Computed values

orthorhombic lanthanum yttrium oxide (Imma), (100)-plane biaxial strain: -2%; HLE16; reciprocal of the direction-averaged inverse hole effective mass: 1.614 mₑ
monoclinic B2Al3AsSb4 (Cm); HSE06; calculated bandgap energy: 0.47 eV
cubic PtRe3 (Pm-3m); LDA; volume per atom: 14.4 Å^3/atom
monoclinic Sn3Ge4SeTe6 (C2/m); TPSS (remark: doubtful: it includes the strain energy of another functional's geometry); E_f: -0.19 eV atom⁻¹